Calculated properties

Task: estimate the DD-r2SCANH result for Mg2GeO4 in Fd-3m (+2.4% uniaxial strain along [001]).
Answer: calculated electronic band gap 6.71 eV
In experiments on Mg2GeO4 (spinel, Fd-3m), the optical gap is 5.1 eV (film, spectroscopic ellipsometry).